Simulation summary

At the LAK on r2SCAN geometries level, an O atom (bonded to 1 In, 1 Ga and 2 Zn; 3.05 Å from the defect) at an O vacancy (charge +2; the missing O was bonded to 2 Ga and 1 Zn; nearest metals Ga at 2.3 Å, Zn at 2.6 Å, Ga at 3.0 Å, Ga at 3.4 Å and Zn at 3.4 Å) in InGaZnO₄ (amorphous) (remark: such values missed their lab check; a learned potential made the glass) shows a C_Q (e²qQ/h) of ¹⁷O of 1.11 MHz.